Calculated properties

| crystal | system | functional | remark | result |
|---|---|---|---|---|
| the reaction CH3C(CH)NC(CH3)(O)NC(CH2)CH2* → CH3C(CH)NC(CH3)NC(CH2)CH2* + O* on Cu(111) | - | RPBE//rev-vdW-DF2 | not checked against measurements | reaction energy at infinite separation of the adsorbed species -0.93 eV |
| Si(100)-(2×1), with one H on each dimer atom | etch step (*Si)2SiCl2 → the surface without it + SiCl2(g) (SiCl2 leaving; once the site has reacted with 1 HCl), 1.18 nm² cell | r2SCAN+rVV10 | this method missed its lab check on desorption | E_rxn to the isolated products 3.50 eV; desorption energy of the volatile product 0.44 eV |